Simulation summary

(101) surface of α-cristobalite SiO2 with a single-silanol density of 4.9 nm⁻², etch step (*O)3SiF + HCl(g) + NH3(g) → (*O)2SiClF + *OH + NH3(g) (HCl breaking the Si-O back bond, with NH3 as the proton's relay), 1.63 nm² cell by r2SCAN+rVV10 (remark: the saddle covers only a later part of the step; charges from the smooth valence density) -> Bader charge of the reacting O atom at the transition state -1.53 e, Bader charge of the reacting Si atom at the transition state 3.19 e, Bader charge of the reacting Cl atom at the transition state -0.77 e, Bader charge of the reacting N atom at the transition state -1.26 e
amorphous HfO2 with 6.7 OH per nm², reaction OH* + CF3C2H4SH → C3H4F3S* + H2O, 1.19 nm² cell by r2SCAN+rVV10 (remark: one patch of a glass that a learned potential made) -> Bader charge of the reacting O atom at the transition state -1.22 e, Bader charge of the reacting S atom at the transition state -0.47 e, Bader charge of the reacting H atom at the transition state 0.46 e
non-crystalline Al2O3 with 7.2 surface OH groups per square nanometer, reaction O-H* + MoO2Cl2 → O-MoO2Cl* + HCl at a full inhibitor layer of 1,2,4-triazole (bound by triazole + OH* → C2H2N3* + H2O; 2.7 per nm²), less one molecule per cell,, 1.11 nm² cell by r2SCAN+rVV10 (remark: one patch of a glass that a learned potential made; the slab has a lower form) -> Bader charge of the reacting O atom at the transition state -1.26 e, Bader charge of the reacting H atom at the transition state 0.52 e, Bader charge of the reacting Mo atom at the transition state 2.57 e, Bader charge of the reacting Cl atom at the transition state -0.65 e
bare Ru(0001) surface, reaction [C6H15O3Si]* + Ru(tmm)(CO)3 → [C6H15O3Si]Ru(tmm)(CO)2* + CO (Ru(tmm)(CO)3 = tricarbonyl(trimethylenemethane)ruthenium) at a full inhibitor layer of trimethoxy(propyl)silane (bound by Si(nPr)(OMe)3 → SiC6H15O3* + ½ H2; 1.9 per nm²), 1.57 nm² cell by r2SCAN+rVV10 (remark: an unconfirmed saddle) -> Bader charge of the reacting O atom at the transition state -1.40 e, Bader charge of the reacting Ru atom at the transition state 0.82 e, Bader charge of the reacting C atom at the transition state 1.17 e
bare TiN(100), reaction [C5H7O2]* + Mo(C6H6)2 → [C5H7O2]Mo(C6H6)* + C6H6 at a full inhibitor layer of acetylacetone (enol) (bound by Hacac → C5H7O2* + ½ H2; 3.4 per nm²), less one molecule per cell,, 1.78 nm² cell by r2SCAN+rVV10 -> Bader charge of the reacting O atom at the transition state -1.23 e, Bader charge of the reacting Mo atom at the transition state 1.26 e
bare Mo(110) surface, reaction MoO2Cl2 → MoOCl2* + O* at a full inhibitor layer of N,N-dimethylaniline (bound by PhNMe2 → C8H10N* + ½ H2; 2.0 per nm²), 1.54 nm² cell by r2SCAN+rVV10 (remark: an unconfirmed saddle) -> Bader charge of the reacting O atom at the transition state -1.15 e
Re(0001) at a terrace loading of 1.0 O/nm², etch step *ReO + *O → ReO2(g) (the Re is an adatom, and takes O from the terrace), 1.05 nm² cell by r2SCAN+rVV10 -> Bader charge of the reacting O atom at the transition state -1.09 e
amorphous WO3 with 4.1 OH/nm² (model of the native oxide on W), reaction C3H9OSi* + H2 → C3H10OSi + H* at a full inhibitor layer of (dimethylamino)trimethylsilane (bound by SiMe3(NMe2) + H* → SiC3H9* + C2H7N; 2.7 per nm²), 1.46 nm² cell by r2SCAN+rVV10 (remark: one patch of a glass that a learned potential made) -> Bader charge of the reacting O atom at the transition state -1.40 e, Bader charge of the reacting W atom at the transition state 3.09 e
non-crystalline InGaZnO4 with 6.9 surface OH groups per square nanometer, reaction C6H6N* + H* → aniline at a full inhibitor layer of aniline (bound by aniline + OH* → C6H6N* + H2O; 4.3 per nm²), 1.16 nm² cell by r2SCAN+rVV10 (remark: one patch of a glass that a learned potential made; the slab has a lower form) -> Bader charge of the reacting O atom at the transition state -1.23 e, Bader charge of the reacting H atom at the transition state 0.55 e, Bader charge of the reacting N atom at the transition state -1.24 e
OH- and NH-terminated β-Si3N4(0001) (6.0 OH/nm², 6.0 NH/nm²), reaction O-H* + SiMe3(NMe2) → O-SiMe3* + HNMe2 (SiMe3(NMe2) = (dimethylamino)trimethylsilane), 1.50 nm² cell by r2SCAN+rVV10 (remark: the saddle covers only part of the step; the slab has a lower form) -> Bader charge of the reacting O atom at the transition state -1.68 e, Bader charge of the reacting H atom at the transition state 0.39 e, Bader charge of the reacting Si atom at the transition state 3.01 e, Bader charge of the reacting N atom at the transition state -1.16 e
bare Cu(111) surface, reaction phenol → OPh* + H* (by O-H scission), 0.88 nm² cell by r2SCAN+rVV10 -> Bader charge of the reacting O atom at the transition state -1.14 e, Bader charge of the reacting H atom at the transition state 0.09 e
Pt(111), with a quarter layer of O in fcc hollows (2×2), etch step *Pt + *OH + HF(g) → *Pt-F + H2O(g) (HF turning OH into H2O; once the site has reacted with 1 HF), 1.07 nm² cell by r2SCAN+rVV10 (remark: its electronic state is in doubt) -> Bader charge of the reacting O atom at the transition state -1.07 e, Bader charge of the reacting F atom at the transition state -0.73 e, Bader charge of the reacting H atom at the transition state 0.73 e
amorphous Ta2O5 with 4.7 OH per nm², reaction [C4H9O3P]H* + HfCl4 → [C4H9O3P]HfCl3* + HCl at a full inhibitor layer of butylphosphonic acid (bound by BuPO3H2 + OH* → PC4H10O3* + H2O; 4.7 per nm²), 1.27 nm² cell by r2SCAN+rVV10 (remark: one patch of a glass that a learned potential made; the slab has a lower form) -> Bader charge of the reacting O atom at the transition state -1.48 e, Bader charge of the reacting H atom at the transition state 0.46 e, Bader charge of the reacting Hf atom at the transition state 2.57 e, Bader charge of the reacting Cl atom at the transition state -0.51 e
non-crystalline TiO2 with 4.1 surface OH groups per square nanometer, reaction O-[C6H11]* + Ru(EtCp)2 → O-Ru(EtCp)* + [C6H11]EtCp (Ru(EtCp)2 = bis(ethylcyclopentadienyl)ruthenium) at a full inhibitor layer of 3-hexyne (bound by hexyne + H* → C6H11*; 2.7 per nm²), less one molecule per cell,, 1.46 nm² cell by r2SCAN+rVV10 (remark: an unconfirmed saddle; one patch of a glass that a learned potential made) -> Bader charge of the reacting O atom at the transition state -1.00 e, Bader charge of the reacting Ru atom at the transition state 0.91 e
monoclinic ZrO2(-111), hydroxylated (4.5 bridging OH per nm²), reaction O-H* + MoO2Cl2 → O-MoO2Cl* + HCl at a full inhibitor layer of acetylacetone (enol) (bound by Hacac + OH* → C5H7O2* + H2O; 3.0 per nm²), 1.33 nm² cell by r2SCAN+rVV10 -> Bader charge of the reacting O atom at the transition state -1.20 e, Bader charge of the reacting H atom at the transition state 0.45 e, Bader charge of the reacting Mo atom at the transition state 2.60 e, Bader charge of the reacting Cl atom at the transition state -0.49 e
native-oxide model for ruthenium consisting of a disordered RuO2 layer on Ru(0001) with 3.8 OH per square nanometre, reaction O-H* + Ru(tmm)(CO)3 → O-Ru(CO)3(tmm·H)* (Ru(tmm)(CO)3 = tricarbonyl(trimethylenemethane)ruthenium) at a full inhibitor layer of (dimethylamino)trimethylsilane (bound by SiMe3(NMe2) + H* → SiC3H9* + C2H7N; 2.5 per nm²), less one molecule per cell,, 1.57 nm² cell by r2SCAN+rVV10 (remark: one patch of a glass that a learned potential made; other bonds change too) -> Bader charge of the reacting O atom at the transition state -0.92 e, Bader charge of the reacting H atom at the transition state 0.36 e, Bader charge of the reacting Ru atom at the transition state 0.85 e, Bader charge of the reacting C atom at the transition state -0.26 e